Calculated properties

r²SCAN run on Al at the Σ7(321)[-111] symmetric tilt GB in fcc Ir, substituting for Ir, 3.62 solute atoms per nm² (remark: the solute changed the boundary's structure) finished: shortest Al-Ir distance = 2.46 Å, Bader charge of the Al solute = 2.23 e, expansion normal to the boundary, relative to the clean one = 0.00 Å